1. orthorhombic V5Si [Cmmm], pressurized to 3 GPa: PBEsol electronic DOS in a window of about ±0.2 eV centered on the Fermi energy 0.951 states/eV per atom
2. trigonal Hf3ZrSe8 [P-3m1]: HSE06 (remark: doubtful: it includes the strain energy of another functional's geometry) ΔE_f -1.53 eV/atom
3. orthorhombic Cd2Ag3 [Immm], -4.5% [001] uniaxial strain, lateral dimensions fixed: PET-OMat-S (machine-learned potential) strain energy E_s 15.30 meV atom⁻¹, σ_uniaxial (tensile > 0) -6.277 GPa
4. cubic HfMnIrRh [F-43m]: mBEEF total magnetic moment per atom 1.24 μB/atom